When ordered NaBa0.5Sr0.5P in P-4m2 is calculated with r2SCAN meta-GGA, the lowest optical phonon frequency at Γ (imaginary shown as negative) is 66.81 cm^-1.
We ran HSE06 hybrid DFT on InGa3AlN5 in R3m (+1.6% biaxial strain in the (0001) plane) and found that its lowest optical phonon frequency at Γ (imaginary shown as negative) is 72.56 cm^-1.
When wolframite indium orthotantalate is calculated with PET-OMat-S (machine-learned potential), the lowest optical phonon frequency at Γ (imaginary shown as negative) is 102.9 cm^-1.
We ran HSE06 hybrid DFT on Sc3Zn2Ga in P-3m1 (-0.8% biaxial strain in the (0001) plane) and found that its lowest optical phonon frequency at Γ (imaginary shown as negative) is 106.8 cm^-1.
We ran DFT (PBEsol) on BaMgAsBr in P4/nmm and found that its lowest optical phonon frequency at Γ (imaginary shown as negative) is 47.14 cm^-1, its average high-frequency dielectric constant is 7.322 and its zero-frequency electronic refractive index (directional average) is 2.706.
We ran MEAM (force field) on MnCo7 in Fm-3m and found that its lowest optical phonon frequency at Γ (imaginary shown as negative) is 134.9 cm^-1.
We ran PET-OMAD-S (machine-learned potential) on rubidium germyl in R3m and found that its lowest optical phonon frequency at Γ (imaginary shown as negative) is 53.07 cm^-1.
We ran DFT (PBEsol) on TiHf2B6 in P6/mmm and found that its lowest optical phonon frequency at Γ (imaginary shown as negative) is 194.4 cm^-1, its ab-plane electron-phonon resistivity at 300 K is 5.282 micro-ohm cm, its c-axis electron-phonon resistivity at 300 K is 6.604 micro-ohm cm, its λe-ph is 0.115 and its electronic mean free path ℓ at 300 K is 42.33 nm.
We ran HSE06 hybrid DFT on Au3NbSe2Te2 in Cmm2 (on the lattice of Ag3NbSe2Te2) and found that its lowest optical phonon frequency at Γ (imaginary shown as negative) is 32.74 cm^-1.
We ran HSE06 hybrid DFT on BaMgAu2In2 in P-3m1 and found that its lowest optical phonon frequency at Γ (imaginary shown as negative) is 41.58 cm^-1.
We ran PET-OMAD-S (machine-learned potential) on molybdenum diphosphide in C2/m (with the lattice vectors of NbP2) and found that its lowest optical phonon frequency at Γ (imaginary shown as negative) is 169.2 cm^-1.
We ran DFT (PBEsol) on germanium in Cmcm and found that its lowest optical phonon frequency at Γ (imaginary shown as negative) is 30.55 cm^-1, its mean phonon thermal conductivity κph at a temperature of 300 K is 18.98 W/m-K and its orientation-averaged phonon thermal conductivity at 300 K for isotopically pure material is 20.18 W/m-K. Measurements on Ge (Fd-3m) find a thermal conductivity of 60 W/(m K) (bulk).
We ran DFT (PBEsol) on ordered Hf0.5Ti0.5SiC2 in P3m1 and found that its lowest optical phonon frequency at Γ (imaginary shown as negative) is 32.80 cm^-1.
We ran r2SCAN meta-GGA on ordered AlSnSe1.5S0.5 in Fmm2 (-3% [010] uniaxial strain) and found that its lowest optical phonon frequency at Γ (imaginary shown as negative) is 48.90 cm^-1.
When Li3ScAs2 in P-3m1 (with the lattice vectors of Li3GdAs2) is calculated with HSE06 hybrid DFT, the lowest optical phonon frequency at Γ (imaginary shown as negative) is 103.8 cm^-1.
When In3Ga3Sb2P4 in Cm is calculated with CHGNet 0.3.0+D3(BJ) (machine-learned potential), the lowest optical phonon frequency at Γ (imaginary shown as negative) is 16.70 cm^-1.